Calculated properties

A neutral Ti-on-Hf antisite in HfTiAl2 (P4/mmm) (32-atom cell, from the pure elements) was studied in HSE06 (remark: doubtful: it includes the strain energy of another functional's geometry), where its defect formation energy equals -0.07 eV.
Neutral aluminum on the gallium site (Al_Ga) (site 2 of 3) in InGa₃Al₂Sb₆ (C2, #5) (36-atom cell) was studied in r2SCAN, where its average outward movement of the atoms coordinating the defect site equals 0.009 Å and its maximum atomic displacement in the host lattice equals 0.011 Å.
Within HSE06, a vanadium-on-hafnium substitution (next to 6 S) in a sheet of Hf₂SnS₅Se (1 in 6) is found to have a valence band maximum below the vacuum level of 6.75 eV.
Within r2SCAN, Co₄ZnGa₃ (R3̄m, #166) (remark: without LO-TO splitting) is found to have a highest Γ-point phonon frequency of 263 cm^-1.
Within r²SCAN+SOC, a neutral Nb-on-Ta antisite (site 2 of 2) in V2NbTa2C5 (R3m) (40-atom cell) is found to have a DOS within ~0.4 eV of E_F of 0.430 states/eV per atom.
a (112̄0)-oriented FrZnAs surface (P6̄m2, #187) (10.6 Å film) was studied in r²SCAN+SOC, where its electron affinity χ equals 2.13 eV.
Within BEEF-vdW, NbZn₇Se₈ (P4̄m2, #115) (far pair) (remark: doubtful: it includes the strain energy of another functional's geometry) is found to have a defect–defect interaction energy (negative if attractive) of -0.232 eV.
Within HSE06, neutral zinc on the cadmium site (Zn_Cd) (site 3 of 6) in ordered Cd₀.₇₅Zn₀.₂₅S₀.₁₂₅Se₀.₈₇₅ (P3m1, #156) (48-atom cell) is found to have an average outward movement of the atoms coordinating the defect site of -0.150 Å and a maximum atomic displacement in the host lattice of 0.181 Å.
keithconnite (Pd₂₀Te₇) was studied in HSE03, where its DOS within ~0.4 eV of E_F equals 0.356 states/eV per atom.
Mn₄Ir₃PtSn₄ (P4̄3m, #215) was studied in PBEsol+DMFT (remark: not the ground state), where its largest paramagnetic-state d-shell local moment at long times equals 3.808 Bohr magnetons and its highest instantaneous on-site magnetic moment of the d electrons equals 3.931 Bohr magnetons.
Within PET-MAD-S 1.6+D3(BJ) (machine-learned potential), a (112̄0)-oriented ordered Cd₀.₈Hg₀.₂S₀.₄Se₀.₆ surface (R3m, #160) (4.2 Å film) is found to have a specific surface energy of 0.41 J/m2.
Within r2SCAN, a (110)-oriented Hf₅MnRh₄ surface (P4/mmm, #123) (9.0 Å film) is found to have a DOS within ~0.2 eV of E_F of 0.529 states/eV per atom, an electron spin polarization in an energy window around E_F of 1.36 % and a largest single-site spin moment (m_max) of 3.599 Bohr magnetons.